| Compound | Space group | Case | Method | Tungsten–oxygen separation for the 5th to 6th closest neighbouring oxygen atoms [Å] | Radial spring constant between tungsten and the 5th to 6th closest oxygen atoms [eV/Å²] |
|---|---|---|---|---|---|
| β-Ga2O3 | C2/m | W on Ga's site, octahedral Ga site, charge +3 | HSE06 hybrid DFT | 2.02 | 4.1 |